Calculated properties

Mn5Fe7Co2Ge2 [Pm, #6] by HSE06 (remark: doubtful: it includes the strain energy of another functional's geometry) -> energy of formation 0.05 eV per atom
TiV5 [C2/m] by MEAM (force field) (remark: without LO-TO splitting) -> top optical phonon 357 cm⁻¹
V10MnCuSi4 [I-42m, #121] by r2SCAN -> energy of mixing from V5MnSi2 and V5CuSi2 in the P-4m2 structure -12.94 meV/atom
Y2Ge2O7 [C2/m, #12] by r2SCAN -> density 4.648 g/cm³, mean distance to the nearest neighbour 1.841 Å, lattice constant a 7.005 Å, lattice constant b 9.148 Å, lattice constant c 4.962 Å, β of the conventional cell 102.1 °
Au4Al3 [I4/mmm, #139], (110)-oriented surface, 9.8 Å film by SCAN+rVV10 -> density of states within about 0.2 eV of the Fermi level 0.299 states/eV per atom
Y3VPd12 [P4/mmm], neutral Y vacancy (site 1 of 2), 32-atom cell, from the pure elements by r2SCAN -> defect formation energy 5.45 eV
Ga3N2P [R3, #146], neutral oxygen interstitial, 24-atom cell, from the pure elements by MACE-MPA-0 (machine-learned potential) -> defect formation energy -1.24 eV
Sr2IrGaO6 [C2/m, #12] by HSE06 -> density of states within about 0.4 eV of the Fermi level 0.033 states/eV per atom, spin polarisation near the Fermi level -97.40 %, largest spin moment on one atom 1.040 μB
Si2CSn [Fmm2, #42], (100)-oriented surface, 9.2 Å film by vdW-DF2 -> electron affinity 4.38 eV
Sc3Pt2Ga [Immm] by GAM -> computed band gap 0.00 eV
ZrTi3W2Si4 [Amm2, #38] by PET-OMAD-S (machine-learned potential) -> volume 15.0 Å³ per atom
SiS2, (010)-oriented slab, about 12 Å thick by LDA -> electron affinity 3.91 eV
In2Al2NAs3 [Amm2, #38], indium-site cadmium (next to 2 As and 2 N), 25% Cd by LDA -> density of states within about 0.4 eV of the Fermi level 0.260 states/eV per atom
Nb2V2S5Te3 [Pm, #6] by r²SCAN+D3(BJ) -> volume 22.1 Å³ per atom
Ti4N5 [I4/m] by HSE06 -> density of states within about 0.4 eV of the Fermi level 0.195 states/eV per atom
ZrCrNi4 [F-43m, #216], zirconium-site niobium, 1 in 4 by r2SCAN (remark: not the ground state) -> substitution energy 0.81 eV